First-principles data

1. chlorinated monoclinic HfO2(-111), with 2.3 terminal Cl and 6.9 bridging Cl per nm², surface Hf atom (bonded to 5 O and 2 Cl; 2.3 Å below the surface's top heavy atom; one of 3 alike): r2SCAN ΔSCF on r2SCAN+rVV10 geometries (remark: its lab check passed, but had no case like this; less sure for a transition metal in a compound) Hf 4f7/2 core-level shift with respect to the substrate line -0.36 eV, initial-state Hf 4f7/2 chemical shift referenced to the substrate signal -0.42 eV, Hf 4f7/2 XPS shift due to final-state effects, measured from the substrate's own peak 0.06 eV